Computed values

| formula | case | theory | shortest Cl-Mg bond length between adsorbate and surface [Å] | shortest H-O bond length between adsorbate and surface [Å] | shortest donor-H-to-acceptor distance in O-H···Cl hydrogen bonds from the surface [Å] |
|---|---|---|---|---|---|
| HCl adsorbed on the clean MgO(100) surface | coverage 0.71 per nm², reacted: split into Cl (on Mg) and H (on O), 1 Cl-H bond opened | r²SCAN+rVV10 | 2.48 | 1.01 | 1.92 |